DFT results

According to rVV10, TiSnTaS6 [P3m1] has a formation enthalpy of -0.99 eV/atom.